DFT results

monoclinic Ba<sub>12</sub>Pt<sub>5</sub>Rh (space group C2/m), (001) slab, terminated by 3 Ba, with RhPt<sub>2</sub> beneath and, on the other side, terminated by 3 Ba, with 3 Pt beneath by r²SCAN+rVV10 -> surface energy γ̄ (mean of top and bottom surfaces) 0.27 J/m2, energy per unit area to cleave the crystal 33.6 meV Å⁻², average tensile surface stress (τ<sub>11</sub> + τ<sub>22</sub>)/2 -0.1 N/m
Cu2CdSnSe2S2 (space group Fmm2), (100) surface, ending in CdSnS2 over Cu2Se2 and, on the other side, ending in Cu2Se2 over CdSnS2 by r²SCAN -> surface energy γ̄ (mean of top and bottom surfaces) 0.47 J/m2, average tensile surface stress (τ<sub>11</sub> + τ<sub>22</sub>)/2 0.7 N/m